First-principles data

[hybrid DFT (HSE06)] Sr4Mg3Zn2, (110) film, about 8 Å thick (on the ordered crystal's own axes), with Cd for the outermost Zn: work function Φ = 2.72 eV
[hybrid DFT (HSE06)] VCdO3 (Pnma, orthorhombic): theoretical band-gap energy = 2.88 eV
[SOGGA] Zn2BaSb2, (100)-cut slab, ca. 13 Å thick, in the ordered crystal's own setting, outermost Zn sites occupied by Cu: work function Φ = 3.73 eV
[hybrid DFT (HSE06)] InZr2N(11-20) (R-3m, rhombohedral), film thickness 8.1 Å: theoretical band-gap energy = 0.00 eV